{"formula": "hexagonal Ga2 Se1 Te1", "sg": "No. 186", "xc": "PBE+D3(BJ)", "a [Å]": 3.935, "length of lattice vector c [Å]": 16.29, "mass density [g/cm3]": 5.263, "mean nearest-neighbour distance [Å]": 2.517, "average layer spacing d_avg [Å]": 8.142}
{"formula": "hexagonal As3 Mn4 Sb1", "sg": "No. 187", "xc": "DFT-PBEsol", "net magnetic moment μ [μB/atom]": 1.5}